Calculated properties

compound; symmetry; case; functional; migration barrier for Ir by vacancies, by a learned potential [eV]
ZrOsIr4; P4/mmm; ion: Ir, by: vacancy, directions: 1; a learned potential (on structures that it relaxed and DFT didn't); 2.85